Q: What does r2SCAN give for Rh2P (space group Fm-3m)?
A: The mass per unit volume is 9.42 g cm⁻³, the formation energy ΔEcp relative to the most competing phases is -213 meV/atom, the cohesive energy of the solid is 5.59 eV/atom and the DOS(EF) is 0.30 per eV per atom.
In the lab, Rh2P (Fm-3m) shows a density of 9.13 g/cm³ (cubic).

Q: What does r2SCAN give for orthorhombic Sr₃As₄ (space group Fdd2, No. 43)?
A: The mass per unit volume is 4.64 g cm⁻³, the formation energy ΔEcp relative to the most competing phases is -13 meV/atom and the cohesive energy of the solid is 3.56 eV/atom.

Q: What does r2SCAN+rVV10 give for tetragonal NbTe₄ (space group P4/mcc, No. 124)?
A: The mass per unit volume is 6.80 g cm⁻³, the formation energy ΔEcp relative to the most competing phases is 18 meV/atom, the cohesive energy of the solid is 3.72 eV/atom and the DOS(EF) is 0.29 per eV per atom.

Task: estimate the r2SCAN result for monoclinic Cu₂TcI₆ (space group P2₁/c, No. 14).
Answer: mass per unit volume 5.67 g cm⁻³ and cohesive energy of the solid 2.60 eV/atom

Task: estimate the r2SCAN result for rhombohedral TiCrC₂ (space group R3̄m, No. 166).
Answer: mass per unit volume 5.45 g cm⁻³, formation energy ΔEcp relative to the most competing phases 67 meV/atom, cohesive energy of the solid 6.27 eV/atom and DOS(EF) 0.49 per eV per atom

Q: What does r2SCAN+U give for trigonal FeTa₂S₆ (space group P3̄1m, No. 162)?
A: The mass per unit volume is 5.65 g cm⁻³.

Task: estimate the r2SCAN+U result for Rb2V3O8 (space group P4bm).
Answer: mass per unit volume 3.38 g cm⁻³ and formation energy ΔEcp relative to the most competing phases -25 meV/atom

Q: What does r2SCAN+D4 give for tetragonal Si₂H₂S₃ (space group P4̄2₁c, No. 114)?
A: The mass per unit volume is 1.97 g cm⁻³ and the formation energy ΔEcp relative to the most competing phases is -19 meV/atom.

Q: What does r2SCAN give for Ti4CO5 (space group C2/m)?
A: The mass per unit volume is 4.34 g cm⁻³, the formation energy ΔEcp relative to the most competing phases is 51 meV/atom, the cohesive energy of the solid is 6.81 eV/atom and the DOS(EF) is 0.39 per eV per atom.

Task: estimate the r2SCAN result for NaPd5Si2 (space group Immm).
Answer: mass per unit volume 7.70 g cm⁻³, formation energy ΔEcp relative to the most competing phases 40 meV/atom and DOS(EF) 0.31 per eV per atom

Q: What does r2SCAN give for scheelite-type BaWO₄ (space group I4₁/a, No. 88)?
A: The mass per unit volume is 6.33 g cm⁻³, the formation energy ΔEcp relative to the most competing phases is -91 meV/atom and the cohesive energy of the solid is 6.44 eV/atom.
In the lab, it shows a density of 6.35 g/cm³ (tetragonal).

Q: What does r2SCAN give for rhombohedral CuGePSe (space group R3m, No. 160)?
A: The mass per unit volume is 5.02 g cm⁻³, the formation energy ΔEcp relative to the most competing phases is 24 meV/atom, the cohesive energy of the solid is 3.62 eV/atom and the DOS(EF) is 0.12 per eV per atom.

Task: estimate the r2SCAN result for orthorhombic Ba₃SnRuO₇ (space group Cmcm, No. 63).
Answer: mass per unit volume 6.84 g cm⁻³, formation energy ΔEcp relative to the most competing phases 33 meV/atom and cohesive energy of the solid 5.31 eV/atom

Q: What does r2SCAN+rVV10 give for Sb2SiTe4 (space group R-3m)?
A: The mass per unit volume is 6.12 g cm⁻³, the formation energy ΔEcp relative to the most competing phases is 110 meV/atom and the cohesive energy of the solid is 2.94 eV/atom.

Task: estimate the r2SCAN result for monoclinic MgMnTe₄ (space group P2₁/c, No. 14).
Answer: mass per unit volume 5.65 g cm⁻³, formation energy ΔEcp relative to the most competing phases 3 meV/atom and cohesive energy of the solid 2.89 eV/atom

Q: What does r2SCAN give for eta-Mn₃N₂?
A: The mass per unit volume is 6.05 g cm⁻³, the formation energy ΔEcp relative to the most competing phases is -57 meV/atom, the cohesive energy of the solid is 4.44 eV/atom and the DOS(EF) is 0.28 per eV per atom.